Calculated properties

rSCAN gives orthorhombic Sr2CaMgCl8 (Immm) an electron band mass of 0.57 m₀.
GGA-PBEsol predicts that tetragonal lithium thiophosphate (I-42m) (remark: doubtful) has an electron band mass of 1.12 m₀.
r²SCAN+rVV10 gives monoclinic Sr2PbSnO6 (P21/c) an electron band mass of 0.48 m₀.
GGA-PBEsol predicts that rhombohedral rubidium niobate (R3m) has an electron band mass of 1.02 m₀.
r²SCAN predicts that CaZnSe2 (Cmmm) has an electron band mass of 0.23 m₀.
HSE12s predicts that Ag2SiTe3 (Cmc21) has an electron band mass of 0.16 m₀.
r²SCAN gives Cu2CdSiS2Te2 (Fmm2) (remark: doubtful) an electron band mass of 0.19 m₀.
BLYP predicts that rhombohedral Ir4BiSb3Se4 (R3) has an electron band mass of 0.26 m₀.
r²SCAN predicts that CsRbZn2P2 (P-3m1) has an electron band mass of 0.40 m₀.
HSE gives trigonal InGa3Al2N6 (P31m) an electron band mass of 0.23 m₀.
GGA-PBEsol predicts that Mg2Ge2PSb3 (C2) has an electron band mass of 0.07 m₀.
GGA-PBEsol predicts that B1 magnesium selenide (remark: doubtful) has an electron band mass of 0.28 m₀.
GGA-PBEsol gives monoclinic In2AlGaS4 (C2) an electron band mass of 0.24 m₀.
HSE06+D3(BJ) gives a sheet of Bi3InSb2Te9 (Cm) (2 layers) an electron band mass of 0.51 m₀.
TASK predicts that tetragonal MgAg2GeSe4 (I-4) has an electron band mass of 0.20 m₀.
rVV10 predicts that a two-dimensional (2D) nanosheet of monoclinic Hf2ZrSnS8 (C2/m) (2 layers) has an electron band mass of 0.37 m₀.